Calculated properties

| Formula | Case | Functional | Remark | Charge state with minimum formation energy at the Al0.25Ga0.75N VBM [e] | Favored charge state under n-type-limit conditions, EF = EC of Al0.25Ga0.75N [e] |
|---|---|---|---|---|---|
| V_Al near the interfaces of Si3N4 on polar-terminated Al0.25Ga0.75N | 5.8 Å deep in Al0.25Ga0.75N, measured from interface 1 (metal-polar (0001) face of Al0.25Ga0.75N against Si3N4), 4 N neighbours | HSE06 | one site in one model; shallow levels aren't counted; the defect moves or rebonds away from this site | 4 | -3 |
| O_i near the SiO2/Al0.25Ga0.75N interface, both polar faces of Al0.25Ga0.75N | 5.1 Å into the Al0.25Ga0.75N from interface 2, the N face, (000-1), of Al0.25Ga0.75N against SiO2, bonded to 2 Al + 2 Ga at charge +2, bonded to 3 Al at charge -2 | HSE06 | one site in one model; shallow levels aren't counted; includes a wider rearrangement of the stack; the defect moves or rebonds away from this site | 2 | -2 |